crystal; space group; case; functional; remark; result; observed
W2ZrHfC4; #10; -; HISS; -; density of states within about 0.2 eV of the Fermi level 0.206 states/eV per atom; -
NiCoFe2Mn; #42; -; HSE12s; -; "density of states within about 0.2 eV of the Fermi level 0.280 states/eV per atom; spin polarisation near the Fermi level -25.43 %; largest spin moment on one atom 3.744 μB"; -
BiPd6Pb; #123; with the lattice vectors of TiPd6Bi; DFT-r2SCAN; doubtful: the k-mesh, or the interpolation on it, may be too coarse; density of states within about 0.2 eV of the Fermi level 0.430 states/eV per atom; -
VHf2S2Se4; #164; -1.6% [0001] uniaxial strain; v2-sregTM; -; "density of states within about 0.2 eV of the Fermi level 0.253 states/eV per atom; spin polarisation near the Fermi level 77.73 %; largest spin moment on one atom 1.292 μB"; -
AgCu; R-3m; -1.5% uniaxial strain along [0001]; SCAN+rVV10; -; "density of states within about 0.2 eV of the Fermi level 0.271 states/eV per atom; mean Fermi velocity 12.76 10⁵ m/s; energy relative to the unstrained cell 2.120 meV/atom; uniaxial stress, positive in tension -2.368 GPa"; -
Ta2LaGe2; #139; -; DFT-HSE06; -; density of states within about 0.2 eV of the Fermi level 0.225 states/eV per atom; -
NiCo; #51; pressurized to 5 GPa; DFT-HSE06; -; "density of states within about 0.2 eV of the Fermi level 0.398 states/eV per atom; spin polarisation near the Fermi level -50.49 %; largest spin moment on one atom 2.151 μB"; NiCo (Fm-3m) at ambient pressure: ordered moment 1.8 μB (for Co, neutron diffraction)
Ni6N; #162; -; DFT-r2SCAN; -; density of states within about 0.2 eV of the Fermi level 0.922 states/eV per atom; -
NiIr7; #225; uniaxial strain ∥ [110]: +3%, transverse dimensions constant; DFT-r2SCAN; -; "density of states within about 0.2 eV of the Fermi level 0.846 states/eV per atom; spin polarisation near the Fermi level -10.63 %; largest spin moment on one atom 1.114 μB"; -
CuSr2H6; #164; -; mBEEF; -; density of states within about 0.2 eV of the Fermi level 0.228 states/eV per atom; -
Zr2VSi2; P4/mbm; -; SCAN+rVV10; -; density of states within about 0.2 eV of the Fermi level 0.521 states/eV per atom; -
AgV7; #229; -; BEEF-vdW; -; "density of states within about 0.2 eV of the Fermi level 1.381 states/eV per atom; shear modulus (Hill average) 54.38 GPa; Young's modulus (Hill average) 147.7 GPa; elastic constant C11 245.8 GPa; elastic constant C12 136.8 GPa; elastic constant C44 54.33 GPa"; -
Zr3O; #167; -; DFT-r2SCAN; -; density of states within about 0.2 eV of the Fermi level 0.375 states/eV per atom; -
Ga2Mg5Sr; #71; -; DFT-r2SCAN; -; density of states within about 0.2 eV of the Fermi level 0.360 states/eV per atom; -
SnRuLa3; #221; pressurized to 1 GPa; vdW-DF-cx; -; density of states within about 0.2 eV of the Fermi level 0.575 states/eV per atom; -
IrTi5; #12; -; LDA (VWN); -; density of states within about 0.2 eV of the Fermi level 1.475 states/eV per atom; -